Computed values

Crystal  Symmetry  System  Method  Remark  Change in relaxed cleavage energy per indium atom (energy of segregation from the crystal to the cleaved surface, negative means embrittlement) [eV]  Relative change in relaxed W_sep vs. the pure crystal [%]
Ir  No. 225  decohesion at a (111) layer of indium atoms substituting for iridium, In areal density 3.91 nm⁻², i.e. 1 per 4 in-plane primitive cells, uncharged cell, interlayer spacing 2.22 Å at the cut  r2SCAN+rVV10 on r2SCAN geometries  the same calculation in r2SCAN missed its lab check  -1.61  -17.1